{"compound": "Mg₂CrAl₃S₈ (magnesium chromium aluminum sulfide)", "space_group": "#166", "system": "neutral antisite Mg on the Al sublattice (Mg_Al), cell size N_atoms = 28", "method": "PBEsol+DMFT", "largest lasting moment of a d shell in the paramagnet [μB]": 2.957, "largest instantaneous moment of a d shell [μB]": 3.211}
{"compound": "intermetallic FePtNi₂", "space_group": "#119", "method": "PBEsol+DMFT", "largest lasting moment of a d shell in the paramagnet [μB]": 2.618, "largest instantaneous moment of a d shell [μB]": 2.830}